According to PBEsol + Landauer transport, Mo at the Σ3 (112)[1-10] twin (coherent, symmetric tilt) in bcc W (substitutional solute on the W site, 2.71 atoms nm⁻²) (remark: the same calculation in r2SCAN missed its lab check on pure metals' clean boundaries; may not be converged) has an impurity-induced excess boundary resistance (resistance × area) of -0.003 fΩ m², a specific resistance of 0.961 fΩ m², an average probability of electron reflection of 46.9 % and an areal Landauer conductance of 0.4886 ×10¹⁵ S/m². At the r2SCAN + Landauer transport level, grain-boundary Ni in fcc Cu (Σ13 symmetric tilt, plane (320), axis [001]) (substitutional solute on the Cu site, 1.45 atoms nm⁻²) (remark: this method missed its lab check on pure metals' clean boundaries; the solute hardly binds there; the solute's site lies off the boundary plane; may not be converged) shows an impurity-induced excess boundary resistance (resistance × area) of 0.023 fΩ m², a specific resistance of 0.140 fΩ m², an average probability of electron reflection of 14.0 % and an areal Landauer conductance of 1.001 ×10¹⁵ S/m². At the r2SCAN + Landauer transport level, O interstitial at the asymmetric Σ27 (1 -4 1)/(-11 -4 5) grain boundary in fcc Ir (35.4° misorientation) (ML-potential energy ranking 64 of 123 (1 = lowest energy), solute loading 1.06 atoms per nm²) (remark: this method missed its lab check on pure metals' clean boundaries) shows an impurity-induced excess boundary resistance (resistance × area) of 0.129 fΩ m², a specific resistance of 0.751 fΩ m², an electron reflection coefficient R (mean), (1 -4 1) side incidence of 60.8 %, an electron reflection coefficient R (mean), (-11 -4 5) side incidence of 60.0 % and an areal Landauer conductance of 0.8052 ×10¹⁵ S/m². According to LAK + Landauer transport, the L12 Al3Sc Σ5 (310)[001] symmetric tilt boundary with Mo replacing Sc (segregant areal density 1.89 nm^-2) (remark: the same calculation in r2SCAN missed its lab check on pure metals' clean boundaries; may not be converged) has an impurity-induced excess boundary resistance (resistance × area) of 0.23 fΩ m², a specific resistance of 2.04 fΩ m², an average probability of electron reflection of 54.0 % and an areal Landauer conductance of 0.2651 ×10¹⁵ S/m².